Simulation summary

Within B2GP-PLYP-D3(BJ)//ωB97X-D3(BJ), the gas-phase dissociative ionization e⁻ + ZnH(OSiMe3) → ZnH⁺ + OSiMe3 + 2 e⁻ (remark: not checked against measurements) is found to have a 0 K thermochemical threshold energy of 12.56 eV.
Within B2GP-PLYP-D3(BJ)//ωB97X-D3(BJ), the gas-phase ion-pair formation e⁻ + InMe2(SiCl3) → InMe2⁺ + SiCl3⁻ + e⁻ (remark: not checked against measurements) is found to have a 0 K thermochemical threshold energy of 5.78 eV.
Within PBE0-D3(BJ)//ωB97X-D3(BJ), dissociative electron capture by gaseous IrO₂F₂ to give IrOF₂ + O⁻ (remark: not checked against measurements) is found to have a 0 K thermochemical threshold energy of 1.77 eV.
the gas-phase ion-pair formation e⁻ + TiCl3(OSiH3) → TiCl3⁻ + SiH3O⁺ (rearranged) + e⁻ was studied in r2SCAN-D4//ωB97X-D3(BJ) (remark: not checked against measurements), where its 0 K thermochemical threshold energy equals 9.39 eV.
Within r2SCAN-D4//ωB97X-D3(BJ), the gas-phase dissociative ionization e⁻ + Rh(hfac)(CO)2 → Rh(hfac)(CO)⁺ + CO + 2 e⁻ (hfac: hexafluoroacetylacetonato) (remark: not checked against measurements) is found to have a 0 K thermochemical threshold energy of 10.88 eV.
the gas-phase dissociative electron attachment e⁻ + BH2(OH) → BH(OH) + H⁻ was studied in ωB97M-V//ωB97X-D3(BJ) (remark: not checked against measurements), where its 0 K thermochemical threshold energy equals 3.69 eV.
Within PBE0-D3(BJ)//ωB97X-D3(BJ), the gas-phase dissociative ionization e⁻ + SH(OMe) → SH⁺ + OCH3 + 2 e⁻ (remark: not checked against measurements) is found to have a 0 K thermochemical threshold energy of 12.75 eV.
Within B2GP-PLYP-D3(BJ)//ωB97X-D3(BJ), the gas-phase dissociative ionization e⁻ + SiO → Si⁺ + O + 2 e⁻ (remark: not checked against measurements) is found to have a 0 K thermochemical threshold energy of 16.11 eV.
Within PBE0-D3(BJ)//ωB97X-D3(BJ), the gas-phase ion-pair formation e⁻ + SiF(NHMe) → Si(NHMe)⁺ + F⁻ + e⁻ (remark: not checked against measurements) is found to have a 0 K thermochemical threshold energy of 9.64 eV.
Within ωB97M-V//ωB97X-D3(BJ), the gas-phase dissociative ionization e⁻ + MoCp2(NH2) → MoCp2 + NH2⁺ + 2 e⁻ (remark: not checked against measurements) is found to have a 0 K thermochemical threshold energy of 13.44 eV.
the gas-phase ion-pair formation e⁻ + V(vinyl)Cl3 → V(vinyl)Cl2⁺ + Cl⁻ + e⁻ was studied in ωB97M-V//ωB97X-D3(BJ) (remark: not checked against measurements; a ground state's spin is unsure), where its 0 K thermochemical threshold energy equals 7.89 eV.
the gas-phase ion-pair formation e⁻ + NbO(NH2) → NbO⁺ + NH2⁻ + e⁻ was studied in ωB97M-V//ωB97X-D3(BJ) (remark: not checked against measurements), where its 0 K thermochemical threshold energy equals 9.97 eV.